Computed values

formula  space group  system  functional  remark  result
Ir2CoPt  #99  parallel spin configuration  PBEsol  -  volume 13.4 Å³/atom
Ru2Pt3Ag3  #25  -  PBEsol  -  energy of formation 0.32 eV/atom
YScAu2Ge2  #156  -  PET-MAD-S 1.6 (machine-learned potential)  -  lowest optical phonon at the zone centre (negative if imaginary) 70.43 cm⁻¹
B2 HfIr  -  -  PBEsol  -  volume 17.1 Å³/atom
Nb2Cu3  P4/nmm  -  PBEsol  -  density of states within about 0.2 eV of the Fermi level 0.820 states/eV per atom
CrNi5  #65  -  PBEsol+DMFT  -  largest lasting moment of a d shell in the paramagnet 1.640 μB; largest instantaneous moment of a d shell 2.582 μB; mass enhancement of the quasiparticles 2.190
Ca8Te3SeH8  #12  -  N12  doubtful  hole mass (harmonic mean over directions) 0.534 m_e
La4AgS7  C2/m  -  HSE06  doubtful: it includes the strain energy of another functional's geometry  energy of formation -1.95 eV/atom